gaseous Si(iPr)Cl3, name: trichloro(isopropyl)silane by CCSD(T)//ωB97X-D3(BJ) (remark: not checked against measurements) => ionization energy without geometry relaxation 10.87 eV, IE_ad 9.85 eV, VDE of the anion 2.39 eV
gaseous SiBr2 by PBE0-D3(BJ) => bond length d(Si–Br) 2.25 Å
OH-terminated amorphous HfO₂ (6.7 OH nm⁻²), O atom (bonded to Mo) of intact adsorbed MoOCl4, adsorbed at an areal density of 0.84/nm² by PBEsol ΔSCF on r2SCAN+rVV10 geometries (remark: its lab check passed, but had no case like this; one small patch, and a learned potential made the glass; at best metastable, as a reacted form is lower; a bond of the surface opens; less sure, as electrons probably drifted into a level that the hole pulls down) => BE(O 1s) relative to E_vac of the surface prior to adsorption (single-line experimental calibration) 536.22 eV, ΔBE(O 1s) vs. the substrate peak 1.71 eV
reaction Ir(MeCp)(chd)* → Ir(cyclo[C(CH2)CHCHCHCH])(chd)* + H* on Ir(111) precovered with 5.6 NH per nm², 1.61 nm² cell, chd: 1,3-cyclohexadiene by harmonic transition-state theory on r2SCAN+rVV10//rev-vdW-DF2 (remark: the same calculation in rev-vdW-DF2 missed its lab check on clean surfaces' barriers; the layer has a lower arrangement that the search missed; the barrier may be too high, as the path starts above the reactants' lowest state; the search may have missed a lower arrangement of the layer; may be too fast, as any rise to the separated fragments isn't counted) => log10 of the rate constant of the forward reaction in s⁻¹ at 200 °C 2.0, log10 of the rate constant of the forward reaction in s⁻¹ at 300 °C 3.8, log10 of the rate constant of the forward reaction in s⁻¹ at 400 °C 5.2, log₁₀ of the reaction probability per gas-surface collision at 300 °C, without blocking by the layer -3.9
beta-Si₃N₄, complex of an oxygen-for-nitrogen substitution and a carbon-for-silicon substitution, charge -1, on the N site with 3 Si at 1.73 to 1.74 Å, atom: Si with 1 O at 1.63 Å and 3 N at 1.72 to 1.73 Å, 1.6 Å from the defect by r2SCAN meta-GGA => ground-state q_Bader(Si) 3.12 e, defect-induced change in the Bader charge on silicon 0.04 e
amorphous MgSiO3, reaction Si-O + HF → Si-F + H-O of one molecule with one Si-O bond, at the bond with the lowest transition state found by rev-vdW-DF2 on r2SCAN+rVV10 geometries (remark: barely checked against measurements; a learned potential made the glass; probably about 0.2 eV too low, to judge by coupled cluster on molecules; the search is unsure in glasses with a metal; the molecule may have easier ways to react; the attacked bond doesn't fully break; includes the molecule's move from another atom, where it may react more easily) => barrier height from the molecule's lowest-energy configuration adjacent to the bond 0.78 eV
the gas-phase ion-pair formation e⁻ + Si(nPr)Cl → SiCl⁻ + nPr⁺ (rearranged) + e⁻ by PBE0-D3(BJ)//ωB97X-D3(BJ) (remark: not checked against measurements) => thermodynamic threshold energy at 0 K 8.76 eV
SrZrO₃ in its perovskite form, (001) thin film at a biaxial misfit strain of +1%, Pnma symmetry, a ≤ b in pseudocubic notation, single-domain state at 0 K, mechanically clamped by DFT-LDA (remark: not checked against measurements) => ⟨ε_s⟩ 34.9, static k value in the film thickness direction 33.1, static dielectric tensor component ε_aa 35.8, static ε_r along b 35.8, static permittivity ε_c 33.1
zinc-blende GaP, vanadium-for-gallium substitution by r2SCAN with HSE06 band edges (remark: this method missed its lab check on levels) => zero-phonon line energy E_ZPL for capture of a hole by the defect with charge -1 1.70 eV, Franck-Condon shift d_FC for capture of a hole by a center of charge -1 0.17 eV, mean energy of the phonons coupled to hole capture by a centre of charge -1 28 meV, lower limit of the Huang-Rhys parameter for hole capture at q = -1 5.8, crossing-point barrier for nonradiative multiphonon hole capture by the center in charge state -1 3.58 eV, emission FWHM at 300 K for hole capture in charge state -1 0.23 eV
monoclinic (P21/c) ZrO2 with Y on 12.5% of the cation sites and compensating vacancies on 3.12% of the O sites, with the dopants clustered on neighbouring sites, Zr₂₈Y₄O₆₂ cell at its equilibrium lattice parameters by HSE06 hybrid DFT (remark: not checked against measurements) => shortest pseudocubic lattice parameter 5.198 Å, b_pc (a_pc ≤ b_pc ≤ c_pc) 5.213 Å, max(a_pc, b_pc, c_pc) 5.353 Å
(112̄0)-plane 180° domain wall of wz-AlN, a-plane (armchair) inversion domain boundary, +5% basal-plane biaxial strain by HSE06 on r2SCAN+rVV10 geometries (remark: not checked against measurements; small changes of the gap are unreliable) => computed band gap (of a single domain, on the supercell's k-mesh) 4.6 eV, computed band gap (with the walls, on the supercell's k-mesh) 4.5 eV, valence-band offset relative to a single domain 0.07 eV, conduction band edge relative to a single domain's -0.03 eV
Ag (space group Fm-3m), Ta on Ag's site at the intrinsic stacking fault on (111) by r2SCAN meta-GGA (remark: not checked against measurements) => E_seg at the site nearest the fault plane, negative for binding 0.069 eV, segregation energy at the lowest-energy site near the fault (negative = bound) 0.009 eV